DFT results

Crystal	Symmetry	Case	Theory	Remark	Result
Hf2Nb3C5	C2/m	Ta substituting for Nb (site 1 of 2), 1 in 9	optB88-vdW	-	density of electronic states g(E) within roughly 0.4 eV on either side of the Fermi level 0.295 states/eV per atom
Mn2Ge	#194	As_Ge, x_As = 16.7%	HSE06	-	density of electronic states g(E) within roughly 0.4 eV on either side of the Fermi level 0.577 states/eV per atom; degree of spin polarisation around E_F -48.14 %; total spin moment m_s of the cell 50.23 Bohr magnetons; largest on-site spin moment 4.268 Bohr magnetons
Hg4CdTe5	#8	Al_Hg (site 2 of 2), 1/12 substitution	LDA	doubtful	substitutional energy -0.08 eV
Rh4Y2MgP3	#21	Sb_P (8-fold site), 1/9 substitution	GGA-PBEsol	doubtful: it relaxed to a cell whose proportions differ from the given one's by over 8%	substitutional energy 0.44 eV
InGa2AlAs4	I-42m	-	GGA-PBEsol	-	calculated largest spacing between adjacent energy levels near the Fermi level 0.480 eV; calculated occupied-unoccupied gap 0.480 eV
AlGa6Sb7	#1	V_Ga[0] (site 4 of 6), 28 atoms per supercell, pure elements as reference	HSE06	doubtful: it includes the strain energy of another functional's geometry	formation enthalpy 3.02 eV
Pd6VSb	#123	Vac_Pd[0] (next to 8 Pd and 4 Sb), 32 atoms/cell	HSEsol	-	density of electronic states g(E) within roughly 0.4 eV on either side of the Fermi level 0.364 states/eV per atom; degree of spin polarisation around E_F 28.60 %; total spin moment m_s of the cell 8.085 Bohr magnetons; largest on-site spin moment 2.014 Bohr magnetons
CdYbGe	#157	In_Cd, 1/9 substitution	GGA-PBEsol	-	substitutional energy 0.32 eV
Pt5Ir4 (110)	#139	11.7 Å thick layer	HSE06	-	calculated band gap 0.00 eV
Pd2Sc2Ge3 (110)	#63	7.8 Å thick layer	r²SCAN	-	surface energy σ 1.40 J/m^2
Nb4Cu3	Cmmm	Fe substituting for Cu, 1 in 12	r²SCAN	-	density of electronic states g(E) within roughly 0.4 eV on either side of the Fermi level 0.877 states/eV per atom
MgCa2O3 (001)	#71	9.8 Å thick layer	MS-PBEl	-	VBM depth below vacuum 3.21 eV
Al2In3AsSb4	#5	P_Sb (site 3 of 4), 1/12 substitution	PET-MAD-S 1.6 (machine-learned potential)	-	substitutional energy -0.48 eV
Au14MnMg	#123	Mg_Au[0] (site 3 of 5), 32 atoms/cell	r²SCAN	-	mean outward NN displacement Δr around the defect -0.022 Å; maximum host-atom displacement Δr_max 0.032 Å
Ga4SiO8	C2/m	(001) surface, 15.1 Å film	r²SCAN	-	surface energy σ 1.61 J/m^2
Ir5Sc6Mg	#12	Pt_Ir (site 1 of 3), 1/10 substitution	GGA-PBEsol	-	density of electronic states g(E) within roughly 0.4 eV on either side of the Fermi level 0.385 states/eV per atom
GaPtTi (11-20)	#194	6.5 Å thick layer	PBEsol+DMFT	-	maximum dynamically screened moment of a d shell in the paramagnetic state 0.323 Bohr magnetons; largest instantaneous d-electron local moment 1.655 Bohr magnetons; mass enhancement m*/m 1.214
TlRbI2	#166	Pb_Tl, 1/7 substitution	PBEsol+SOC	-	calculated largest spacing between adjacent energy levels near the Fermi level 2.018 eV; calculated occupied-unoccupied gap 0.224 eV
Ga2Ag5Ba	#71	-	BEEF-vdW	doubtful: it includes the strain energy of another functional's geometry	formation energy from the elements -0.13 eV atom⁻¹
Ba2Pd3In	R-3m	neutral Pd-on-In antisite, 24-atom cell	GGA-PBEsol	-	density of electronic states g(E) within roughly 0.4 eV on either side of the Fermi level 0.410 states/eV per atom
Fe2Ge	-	(10-10) slab, ~11 Å thick, outermost Fe replaced by Ni	HSE12s	-	calculated band gap 0.00 eV
Al5NiLa3	#157	Ni_Al[0] (9-fold site), 27 atoms/cell	r²SCAN	-	density of electronic states g(E) within roughly 0.4 eV on either side of the Fermi level 0.584 states/eV per atom
Sn2Ni4CaSr	#187	-	WC	doubtful: it includes the strain energy of another functional's geometry	formation energy from the elements -0.36 eV atom⁻¹
Ga2InAsSb2 (100)	#44	8.6 Å thick layer	HISS	-	calculated band gap 1.59 eV
AgMgBa	#62	-	r2SCAN+SOC	-	calculated band gap 0.00 eV
Mo4Nb5 (110)	#139	20.4 Å thick layer	HSE06	-	calculated band gap 0.00 eV
ZnCu2SiS2Se2	#42	B_Si, 1/4 substitution	optB86b-vdW	doubtful: it includes the strain energy of another functional's geometry	substitutional energy 0.97 eV
Mg8N4H3F	#166	-	GGA-PBEsol	-	formation energy from the elements -0.85 eV atom⁻¹
NbOI3	#5	Mo_Nb, 1/6 substitution	rVV10	-	total spin moment m_s of the cell 1 Bohr magnetons
La2RbCsO4 (11-20)	#187	7.4 Å thick layer	HSE06	-	VBM depth below vacuum 3.39 eV
wurtzite boron nitride	-	Cu dopant on a B site, 1 in 24	r2SCAN-L	-	total spin moment m_s of the cell 2 Bohr magnetons; largest on-site spin moment 0.715 Bohr magnetons
HfPd2Ag	P4/mmm	-	N12	doubtful: it includes the strain energy of another functional's geometry	formation energy from the elements -0.54 eV atom⁻¹